Ni6O5 (P4/mmm) by r2SCAN → formation energy -1.01 eV/atom
Ba4Cu3Si (Amm2) by r2SCAN → rigidity modulus 8 GPa, elastic modulus 21 GPa
Sr3Te2Br2 (R-3m) by r2SCAN+rVV10 → average volume per atom 36.9 Å3/atom
Pr3RhTe4 (Cc), elements: metals by r2SCAN+rVV10 (remark: another defect is cheaper) → lowest antisite pair formation energy 5.35 eV
ordered MgTe0.5S0.5 (Pnma) by HSE06 → calculated smallest valence-to-conduction band separation at the same k-point 2.61 eV
(11-2) CaLaGaHfO6 surface (Pc) by r2SCAN → E_surf 1.36 J m⁻²
(221) MgPd4 surface (P213) by r2SCAN → E_surf 1.48 J m⁻²
K3Pr4CuPd24O32 (Imm2) by PBEsol → formation energy -1.05 eV/atom
(110) inverse spinel NiGa2O4 surface (P4122), slab: large by the study of adsorption in HSE06 (starting from r2SCAN's structures) → OH adsorption energy (HSE06) 0.04 eV
Sc3HfCu8 (P4/mmm) by r2SCAN → rigidity modulus 48 GPa, elastic modulus 127 GPa
(21-30) LaNi5 surface (P6/mmm) by LDA → E_surf 2.19 J m⁻²
Li3NiFeSc3O8 (R-3m) by r2SCAN+U → average volume per atom 9.9 Å3/atom
Cs2HfS4 (Cmcm) by HSE06 → calculated energy gap 2.53 eV
Ba8As2Se5 (I4/mmm) by HSE06+D3 → formation energy -1.91 eV/atom
LaCuOSe (P4/nmm) by the study of doping limits (r2SCAN, against HSE06's band edges) → n-type doping limit below the CBM 1.99 eV
GdTiNbO6 (Pna21) by r2SCAN → rigidity modulus 92 GPa, elastic modulus 237 GPa